DFT results

Q: What does r2SCAN with semicore states give for a Zn atom (bonded to 4 O at 1.91 to 2.11 Å) in low-density a-InGaZnO4 model with ρ = 5.53 g·cm⁻³ (no defects, quench #3) (remark: such values missed their lab check; a learned potential made the glass; the sign means little, as η is near 1)?
A: The ⁶⁷Zn quadrupolar coupling constant C_Q is 22.7 MHz.